Calculated properties

Al/Sc co-doped HfO$_2$ (6.25/6.25 cat.%, antipolar o-phase, Pbca) with 3.12% of its O sites vacant for charge balance, stress-free, one quasi-random Hf28Al2Sc2O62 cell; DFT (PBEsol) (remark: not checked against measurements); short lattice constant of the pseudocubic cell: 4.988 Å; intermediate pseudocubic lattice parameter: 5.030 Å; longest edge of the pseudocubic cell: 5.180 Å
a-Si$_3$N$_4$ with 4.3 NH$_2$/nm² and 4.3 NH/nm², etch step (*N)Si(OH)3 + H2O(g) → *NH + Si(OH)4(g) (H2O breaking the last Si-N back bond; once the site has reacted with 2 H2O), at the Si that starts bonded to O at 1.62, O at 1.64, O at 1.64 and N at 1.75 Å, whose 1.75 Å bond breaks, 1.16 nm² cell; r2SCAN+rVV10 (remark: its edge-sharing tetrahedra may be unusually reactive; one patch of a glass that a learned potential made; one site of one small amorphous model; the surface is metastable, as it has a lower form); equilibrium length of the product's new N-H bond: 1.02 Å
unsupported 5-cation-layer Hf$_{0.5}$Zr$_{0.5}$O$_2$ (110) slab cleaved from the tetragonal P42/nmc phase, indexed on a 3.6 × 3.6 × 5.2 Å cell, Hf and Zr in alternate planes, bare; r2SCAN on r2SCAN+rVV10 geometries (remark: not checked against measurements); polymorph energy of the bulk from which the slab was cut, measured from the monoclinic (P21/c) bulk: 114.1 meV per cation
a-HfO$_2$-coated a-SiO$_2$, O atom (bonded to 3 Hf at 2.04 to 2.11 Å; 4.2 Å from the defect's centre; 1.6 Å into the amorphous HfO2 from the interface) at interstitial H (charge +1; 4.6 Å into the amorphous HfO2 from the interface) in a stack; r2SCAN ΔSCF on HSE06 geometries (remark: atoms' shifts narrowly missed their lab check; one small model of the interface); defect-induced shift in the O 1s binding energy of the same atom: 0.18 eV
a-InGaZnO$_4$ (cooling rate 270 K/ps), H atom (of a hydroxyl; nearest O at 0.989 and 1.73 Å; its O has Ga at 1.92 Å (which has 4 O), Zn at 2.17 Å (4 O), In at 2.19 Å (6 O)) at interstitial H (charge +1; as a hydroxyl; nearest metals Ga at 2.4 Å, Zn at 2.6 Å, Ga at 2.6 Å, In at 2.7 Å and In at 2.7 Å); HSE06 on r2SCAN geometries (remark: such values missed their lab check, which had only other elements; a learned potential made the glass); ²H quadrupolar coupling constant (C_Q): 0.219 MHz; EFG asymmetry parameter η: 0.00
the aqueous reaction H2O2 + Si(OH)2(GeH3)2 → H2O + Si(OH)2(GeH3)(OGeH3), undissociated molecules at 1 mol/L in pure water, no explicit solvent; PBE0-D3(BJ)/SMD//B3LYP-D4 (remark: checked against only a few measurements); Gibbs free energy of reaction at 25 °C: -449.2 kJ/mol
gas-phase ligand-exchange reaction Rh(CH₂CHCH₂)(CO)₂ + AlCl₃ → RhCl(CO)₂ + Al(CH₂CHCH₂)Cl₂; PW6B95-D3(BJ)//ωB97X-D3(BJ) (remark: not checked against measurements); 298 K enthalpy of the transition structure for elementary step 1 of 2 on the singlet PES relative to infinitely separated reactants: -29.5 kJ/mol
[In(C$_2$O$_4$)$_3$]³⁻ trianion in the aqueous phase, octahedral, singlet, ligand bound by 6 carboxyl O; ligand, in any protonation state: oxalate; ωB97M-V/SMD//B3LYP-D4 with 12 explicit outer waters; total charge on the outer waters from IAO population analysis: -0.61 e
(110)-oriented germanium in which every top surface atom carries one H atom, etch step (*Ge)(*GeH)2GeH + HCl(g) → (*Ge)(*GeH)2GeCl + H2(g) (HCl replacing H), 1.36 nm² cell; HSE06-D3(BJ)//r2SCAN+rVV10 with a CCSD(T) cluster correction (remark: not checked against measurements; a state may be no true minimum); final-state energy relative to the separated reactants (products still adsorbed): -0.68 eV; E$_{des}$ of the gaseous product: 0.03 eV
two-step (AB) thermal ALD of Rh on single-crystal Rh(111), A = Rh(CH$_2$CHCH$_2$)$_3$, B = N$_2$H$_4$, doses: 10 Pa for 2 s then 100 Pa for 10 s, with 5 s purges; a mean-field microkinetic model on r2SCAN+rVV10//rev-vdW-DF2 (worse than guessing on published processes) (remark: this model missed its lab check; the model has no sink for the precursor's carbon, so any that stays limits growth; no sign that the precursor is stable; the slab's lower magnetic state isn't used); maximum ALD window temperature in a 50–400 °C scan: 400 °C
bare W(110) surface, reaction Mo(C6H6)2 → C12H11Mo* + H* (by C-H scission), 1.13 nm² cell; optB88-vdW//r2SCAN+rVV10 (remark: r2SCAN+rVV10 missed its lab check on barriers; crowded by its periodic images; the adsorbed molecule has a nearly broken bond); activation barrier relative to the adsorbed state: 1.24 eV
dipolar dissociation (DD) channel e⁻ + Bi(SH)$_2$ → [SH]⁻ + [Bi(SH)]⁺ + e⁻ (gas phase); ωB97M-V//ωB97X-D3(BJ) (remark: not checked against measurements); thermochemical reaction threshold ΔE(0 K): 7.50 eV